DFT results

At the SCAN level, NdS (space group Fm-3m) (+1.2% uniaxial strain along [001]) shows a calculated band gap Eg of 0.00 eV. Experimentally, unstrained NdS (NaCl type, Fm-3m) has a band gap of 0 eV (a metal, no gap).
According to DFT-PBE, ordered GeS₀.₇₅Se₀.₂₅ (space group Cmmm) has an E_form of -0.24 eV per atom.
At the SCAN level, MnReYbSb₂ (space group P3m1) (uniaxial [0001] strain of +1.5%) (remark: doubtful; 4f moments left out) shows a DOS near EF (about ±0.2 eV) of 0.581 states/eV per atom, a degree of spin polarisation around EF of 42.56 % and a maximum site-projected spin moment of 3.207 Bohr magnetons.
At the DFT-PBE level, HfTi₄CN₄ (space group R3m) (uniaxial [11-20] strain of -2%) shows a lattice parameter c of 37.56 Å, a ρ_calc of 7.224 g/cm^3, a mean nearest-neighbor separation of 2.136 Å, a minimum distance from Hf to its nearest neighbors of 2.224 Å, a longest Hf–neighbour distance in the first coordination sphere of 2.260 Å and an average transverse strain of 0.470 %.